Q: What does r2SCAN+rVV10 give for Sc,V-codoped polar orthorhombic HfO₂ (Pca2₁) with 6.25% Sc and 6.25% V on the cation sites (at zero stress, single quasirandom Hf₂₈Sc₂V₂O₆₄ supercell without domain walls, tensor axes: 1 long axis, 3 along P (P = 0 in fluorite))?
A: The electronic (clamped-ion) part of the piezoelectric coefficient e33 is 0.60 C m⁻², the e33 (internal-strain contribution) is -3.07 C m⁻² and the C33 (clamped-ion) is 455 GPa.